r²SCAN+rVV10 gives the etch step (*Si)(*SiH)2SiCl + H2O(g) → (*Si)(*SiH)SiCl(OH) + *SiH2 (H2O breaking the Si-Si chain bond) on H/Si(110) at a coverage of one H on every top-layer Si atom (lateral cell size: 1.25 nm²) (remark: its k-points omit Γ, so the gap may be too wide) a calculated gap between the highest occupied and lowest unoccupied levels of the thin slab before reaction, including surface states of 2.08 eV, a calculated energy gap Eg of the thin slab with its surface states at the transition state of 1.99 eV and a calculated thin-slab band gap including surface states with the products adsorbed of 2.04 eV.
HSE06-D3(BJ)//r²SCAN+rVV10 predicts that the etch step (*Ge)2GeF2 + HF(g) + H2O(g) → (*Ge)GeF3 + *GeH + H2O(g) (HF breaking the Ge-Ge back bond, with H2O as the proton's relay; once the site has reacted with 1 HF) on Ge(100)-(2×1), with one H on each dimer atom (1.28 nm² cell) (remark: its k-points omit Γ, so the gap may be too wide) has a calculated gap between the highest occupied and lowest unoccupied levels of the thin slab before reaction, including surface states of 1.84 eV, a slab HOMO energy vs. vacuum before the reaction step of -5.46 eV, a slab LUMO energy vs. vacuum before the reaction step of -3.62 eV, a calculated energy gap Eg of the thin slab with its surface states at the transition state of 1.68 eV, a calculated Eg (thin slab with surface states, after the step, any gaseous product desorbed) of 1.85 eV and an E_HOMO − E_vac of the slab (after the step, any gaseous product desorbed) of -5.67 eV.
HSE06-D3(BJ)//r²SCAN+rVV10 gives the etch step (*O)SiF3 + CH3F(g) → *OCH3 + SiF4(g) (CH3F breaking the last Si-O back bond; once the site has reacted with 2 HF) on α-cristobalite SiO2(101) at a single-silanol coverage of 4.9 groups/nm² (lateral cell size: 1.63 nm²) a calculated gap between the highest occupied and lowest unoccupied levels of the thin slab before reaction, including surface states of 7.73 eV, a slab HOMO energy vs. vacuum before the reaction step of -9.20 eV, a slab LUMO energy vs. vacuum before the reaction step of -1.47 eV, a calculated Eg (thin slab with surface states, after the step, any gaseous product desorbed) of 7.51 eV, an E_HOMO − E_vac of the slab (after the step, any gaseous product desorbed) of -8.67 eV and a position of the slab's lowest empty electronic level after the step and loss of any gaseous product (vacuum level set to zero) of -1.17 eV.
HSE06-D3(BJ)//r²SCAN+rVV10 gives the etch step (*N)3Si(NH2) + HF(g) + H2O(g) → (*N)2SiF(NH2) + *NH + H2O(g) (HF breaking the Si-N back bond, with H2O as the proton's relay) on amorphous Si3N4 with NH2 and NH surface densities of 4.3 and 4.3 nm⁻² (Si site with initial Si-N bond lengths of 1.73, 1.73, 1.79 and 1.79 Å, cleavage of the 1.79 Å bond, 1.16 nm² surface cell) (remark: its edge-sharing tetrahedra may be unusually reactive; one patch of a glass that a learned potential made; one site of one small amorphous model; the surface is metastable, as it has a lower form) a calculated Eg (thin slab with surface states, after the step, any gaseous product desorbed) of 4.47 eV, an E_HOMO − E_vac of the slab (after the step, any gaseous product desorbed) of -5.39 eV and a position of the slab's lowest empty electronic level after the step and loss of any gaseous product (vacuum level set to zero) of -0.92 eV.